Computed values

W(CO)6 on amorphous SiO2 with 4.1 OH/nm², molecular adsorption, coverage 0.69 nm⁻² by r²SCAN+rVV10 (remark: one small patch, and a learned potential made the glass; the surface is metastable, as it has a lower form) → Bader net charge on the adsorbed molecule or its fragments 0.00 e, E_vac(after adsorption) − E_vac(before adsorption) 0.08 eV
amorphous InGaZnO4, Zn atom (bonded to 4 O at 1.94 to 2.00 Å), defect-free, quenched sample 8 by r²SCAN with semicore states (remark: such values missed their lab check; a learned potential made the glass) → C_Q (e²qQ/h) of ⁶⁷Zn 16.5 MHz
clean (0001) surface of ruthenium, surface Ru atom (bonded to H and 9 Ru; level with the adsorbate-free surface's top heavy atom; one of 4 alike) beside reacted SiH4 (split into SiH (on Ru) and 3 × H (on Ru)), coverage 0.99 × 10¹⁴ cm⁻² by PBEsol ΔSCF on r²SCAN+rVV10 geometries (remark: its lab check passed, but had no case like this; other products may be lower) → Ru 3d5/2 core-level binding energy relative to EF (calibrated against one experimental peak) 279.71 eV, Ru 3d5/2 core-level shift with respect to the substrate line -0.29 eV
dissociation of adsorbed Zn(C2H5) into adsorbed Zn and C2H5 on the Rh(111) surface by harmonic transition-state theory on rev-vdW-DF2 (remark: this method missed its lab check on barriers) → log10 k_fwd (s⁻¹) at 200 °C 7.5, log10 k_fwd (s⁻¹) at 300 °C 8.3, log10 k_fwd (s⁻¹) at 400 °C 8.9, log10 of the site-normalized backward rate constant in s⁻¹ at unit coverages, 300 °C 7.4
protonolysis reaction CuCl(g) + H2O2(g) → Cu(OOH)(g) + HCl(g) by collision-limit rate theory on r²SCAN-D4//ωB97X-D3(BJ) (remark: the same calculation in ωB97M-V missed its lab check on rates; no saddle was found, and the real rate may be far lower) → upper bound on log10(k∞/cm³ molecule⁻¹ s⁻¹) at 100 °C -22.6, upper bound on log10(k∞/cm³ molecule⁻¹ s⁻¹) at 200 °C -19.7, upper bound on log10(k∞/cm³ molecule⁻¹ s⁻¹) at 300 °C -17.7, upper bound on log10(k∞/cm³ molecule⁻¹ s⁻¹) at 400 °C -16.4
BN (space group F-43m), zirconium dopant on a boron site (ZrB) by G0W0@r²SCAN + r²SCAN relaxation energies (remark: not converged with the cell's size; less sure for a partly filled d or f shell; the host's gap may be too narrow; not checked against measurements) → ε(0/1+) − Ev 5.14 eV
amorphous In-Ga-Zn oxide (In:Ga:Zn = 1:1:2), O vacancy (charge +1; the missing O was bonded to 1 Ga and 2 Zn; nearest metals Ga at 1.8 Å, Zn at 2.0 Å, Zn at 2.4 Å, Zn at 3.5 Å and Zn at 3.7 Å) by HSE06 (remark: not checked against measurements; a learned potential made the glass) → energy relative to the average of the two neighboring charge states (positive if this form is never stable) 0.69 eV
interstitial B at the L1_2 Al3Sc Σ5 (310)[001] symmetric tilt grain boundary, segregant areal density 1.89 nm^-2 by r2SCAN → min. B-Al interatomic distance, d_min 2.05 angstrom, min. B-Sc interatomic distance, d_min 2.29 angstrom, dilation normal to the GB plane relative to the clean GB 0.05 angstrom